Simulation summary

SevenNet-l3i5 (machine-learned potential) run on monoclinic Cu7Ru3 (No. 8) finished: compression modulus = 160 GPa
r2SCAN meta-GGA run on SrAg2S2 (I4/mmm) finished: compression modulus = 65 GPa
SG4 run on orthorhombic CdHgMgTe3 (No. 20) finished: compression modulus = 39 GPa
r2SCAN+rVV10 run on monoclinic Cl8Sn3 (No. 14) finished: compression modulus = 18 GPa
SevenNet-0 (machine-learned potential) run on monoclinic Pb2GeO4 (lead orthogermanate) (No. 14) finished: compression modulus = 31 GPa
DFT (PBEsol) run on tetragonal Hf2RuTa (No. 123) finished: compression modulus = 176 GPa
PET-MAD-S 1.6 (machine-learned potential) run on orthorhombic Nb2Pt3 (No. 71) finished: compression modulus = 208 GPa
MACE-MPA-0 (machine-learned potential) run on orthorhombic AgCu3Sr4 (No. 25) finished: compression modulus = 26 GPa
SevenNet-0 (machine-learned potential) run on orthorhombic Co4Ir3 (No. 71) finished: compression modulus = 264 GPa
MACE-MPA-0 (machine-learned potential) run on tetragonal Co4GaMg3 (No. 123) finished: compression modulus = 98 GPa
r2SCAN+D3(BJ) run on monoclinic ordered GaPSe1.5Te1.5 (No. 10) finished: compression modulus = 40 GPa
r2SCAN meta-GGA run on tetragonal Mg2Pt9Ru (No. 123) finished: compression modulus = 229 GPa
optPBE-vdW run on rhombohedral I2La2Sn (No. 166) finished: compression modulus = 20 GPa
SevenNet-l3i5 (machine-learned potential) run on rhombohedral CaSe2Y (No. 166) finished: compression modulus = 56 GPa
r2SCAN meta-GGA run on tetragonal Cu4Ge3Sr (No. 123) finished: compression modulus = 91 GPa
r2SCAN meta-GGA run on cubic HfLiPd2 (No. 225), cell parameters taken from MgHfPd2 finished: compression modulus = 95 GPa
PET-OMat-S (machine-learned potential) run on monoclinic Ge5SeSnTe5 (No. 6) finished: compression modulus = 31 GPa
DFT-LDA run on hexagonal BaHgP (No. 194) finished: compression modulus = 63 GPa
MACE-MPA-0 (machine-learned potential) run on rhombohedral Co2Ga4NiY (No. 166) finished: compression modulus = 104 GPa
PET-OMat-S (machine-learned potential) run on rhombohedral Al6As7B (No. 160) finished: compression modulus = 71 GPa
PET-OMat-S (machine-learned potential) run on tetragonal AlCuY2 (No. 123) finished: compression modulus = 64 GPa
r2SCAN meta-GGA run on rhombohedral polonium (remark: doubtful) finished: compression modulus = 49 GPa
HSE06 hybrid DFT run on tetragonal AuGa2MnRh2Ti2 (No. 115) finished: compression modulus = 199 GPa
DFT (PBEsol) run on tetragonal Al8CoGa4La2Pt (No. 139) finished: compression modulus = 99 GPa